Simulation summary

* Cu6BaGe2S8 [No. 57], point defect H_{i}: r2SCAN with HSE06 band edges trap level Et − Ev (-/+) 1.21 eV, trap depth Ec − Et (-/+) 0.88 eV
* wurtzite aluminium nitride, point defect H_{i}: DFT-r2SCAN metastable trap level Et − Ev (0/+) 3.36 eV, metastable trap level Et − Ev (-/0) 1.87 eV